{"formula": "zinc oxide", "case": "oxygen divacancy (V_{O}–V_{O}), charge +1, spin 1/2, about C1 symmetry, nucleus: Zn with 3 O at 1.93 to 1.94 Å, 3.35 Å from the atom with the most spin", "xc": "HSE", "remark": "this charge is never the stable one; the isotropic part lacks core polarization", "a_iso(⁶⁷Zn) [MHz]": 70.7, "⁶⁷Zn dipolar hyperfine coupling T (A∥ = a_iso + 2T) [MHz]": 5.37}